Within DFT-PBEsol, ZrAu2Cs2S3Se (space group P1) is found to have a Debye temperature from elastic constants of 184.5 K.